When Mo_2/Si(100)-(2×1) with each dimer capped by one OH and one H, all OH groups lying along one side of the row (lowest form found, including any reaction with the surface) is calculated with r2SCAN+rVV10 (remark: may include a change of the surface itself; an atom lies within the surface; the lowest form lies wholly beneath the top layer; it reacts with the surface, and a lower structure may well be missing), the r_min(Mo-Mo) within the cluster is 3.22 Å, the nearest-neighbor distance to a surface Si atom is 2.38 Å, the cluster net spin magnetic moment from Hirshfeld analysis is 0.0 Bohr magnetons and the adhesion energy relative to the free cluster frozen in its supported geometry (positive = bound) is 6.76 eV.